1. Ir6 La4 O19 (I23): DFT-r2SCAN (remark: the magnetic order is undecided) largest local moment 0.62 Bohr magnetons, μ_0M 0.00 T, Fermi-level spin polarization magnitude 0.00 %, lowest energy among non-FM spin configurations, referenced to FM -5.3 meV per magnetic atom